Simulation summary

compound & space group & method & remark & result \\
\hline
LaPdIn4 & Cmcm & PET-OMat-S (machine-learned potential) & - & Hill shear modulus 27.40 GPa; Young's modulus (Voigt–Reuss–Hill average) 71.85 GPa; Poisson's ratio from the Hill-averaged bulk and shear moduli 0.311; polycrystalline longitudinal elastic wave velocity v$_l$ 3.558 km s⁻¹; polycrystalline transverse sound velocity 1.863 km s⁻¹; Debye temperature derived from elastic moduli 213.0 K \\
Co$_2$WSi$_2$ & #139 & MACE-MPA-0 (machine-learned potential) & - & Hill shear modulus 58.75 GPa; Young's modulus (Voigt–Reuss–Hill average) 164.4 GPa; elastic tensor component C$_{11}$ 293.9 GPa; elastic tensor component C$_{12}$ 284.9 GPa; elastic tensor component C$_{13}$ 216.1 GPa; elastic tensor component C$_{33}$ 421.2 GPa \\
CaC$_2$N$_2$S$_2$ & #15 & DFT (r2SCAN) & - & Hill shear modulus 19.23 GPa; Young's modulus (Voigt–Reuss–Hill average) 48.30 GPa; Poisson's ratio from the Hill-averaged bulk and shear moduli 0.256; polycrystalline longitudinal elastic wave velocity v$_l$ 5.231 km s⁻¹; polycrystalline transverse sound velocity 2.997 km s⁻¹; Debye temperature derived from elastic moduli 383.2 K \\
Ta$_4$Rh$_5$ & #139 & PET-OMat-S (machine-learned potential) & doubtful: the cell is unstable against strain in DFT & Hill shear modulus 82.82 GPa; Young's modulus (Voigt–Reuss–Hill average) 221.9 GPa; elastic tensor component C$_{11}$ 303.6 GPa; elastic tensor component C$_{12}$ 201.4 GPa; elastic tensor component C$_{13}$ 192.2 GPa; elastic tensor component C$_{33}$ 294.0 GPa \\
CaTi$_2$Ir$_2$ & #139 & MACE-MPA-0 (machine-learned potential) & - & Hill shear modulus 35.08 GPa; Young's modulus (Voigt–Reuss–Hill average) 95.60 GPa; elastic tensor component C$_{11}$ 154.4 GPa; elastic tensor component C$_{12}$ 90.43 GPa; elastic tensor component C$_{13}$ 98.65 GPa; elastic tensor component C$_{33}$ 160.1 GPa \\
PtSi$_4$P$_4$ & #1 & SevenNet-l3i5 (machine-learned potential) & - & Hill shear modulus 41.78 GPa; Young's modulus (Voigt–Reuss–Hill average) 110.3 GPa; Poisson's ratio from the Hill-averaged bulk and shear moduli 0.321 \\
Pd$_3$Cu$_2$Au$_3$ & #38 & PET-OMAD-S (machine-learned potential) & - & Hill shear modulus 43.43 GPa; Young's modulus (Voigt–Reuss–Hill average) 120.2 GPa; highest zone-center phonon frequency of the computed cell 206.8 1/cm; alloy formation enthalpy from the Cmmm parent compounds Pd$_3$Cu$_5$ and Pd$_3$Au$_5$ 0.490 meV per atom; Poisson's ratio from the Hill-averaged bulk and shear moduli 0.384; polycrystalline longitudinal elastic wave velocity v$_l$ 3.967 km s⁻¹ \\
Cs$_2$Ga$_2$As$_2$O & #12 & DFT (PBEsol) & - & Hill shear modulus 20.19 GPa; Young's modulus (Voigt–Reuss–Hill average) 49.56 GPa; Poisson's ratio from the Hill-averaged bulk and shear moduli 0.227; polycrystalline longitudinal elastic wave velocity v$_l$ 3.309 km s⁻¹; polycrystalline transverse sound velocity 1.966 km s⁻¹; Debye temperature derived from elastic moduli 219.0 K \\